Relaxed structures from a DFT study of the gas-phase ligand exchange In(CH3)3 + TiCl4 → In(CH3)2Cl + Ti(CH3)Cl3

They can include metastable forms and fragments. Learned potentials proposed many of the starting structures.

The products' complex (3 C, 4 Cl, 9 H, 1 In and 1 Ti atoms, singlet), relaxed in ωB97X-D3(BJ):
18
pbc="F F F"
In -0.724 -0.973 -1.23
C -2.287 0.343 -1.777
H -2.224 0.598 -2.845
H -2.202 1.264 -1.183
H -3.269 -0.114 -1.582
C 1.577 1.073 2.763
H 1.985 1.977 3.232
H 2.393 0.372 2.514
H 0.84 0.581 3.411
C 0.153 -2.876 -1.528
H 1.087 -2.925 -0.951
H 0.378 -3.048 -2.59
H -0.523 -3.671 -1.179
Ti 0.747 1.543 0.96
Cl 2.255 3.109 0.595
Cl -0.451 -0.589 1.27
Cl -1.048 2.733 1.284
Cl 1.314 0.606 -1.165
